First-principles data

Interstitial Cu in triclinic BiTaO₄ was studied in the study of a defect (r²SCAN, against HSE06's band edges), where its ΔEf of the defect at midgap under optimal growth conditions for its formation equals 1.50 eV and its energy to form the interstitial from its elemental reservoir at a mid-gap Fermi level equals 1.50 eV.

Within the study of a defect (r²SCAN, against HSE06's band edges), interstitial Se in ordered Hg₀.₇₅Cd₀.₂₅Se (Pmn2₁, No. 31) is found to have a ΔEf of the defect at midgap under optimal growth conditions for its formation of 0.59 eV and an energy to form the interstitial from its elemental reservoir at a mid-gap Fermi level of 0.59 eV.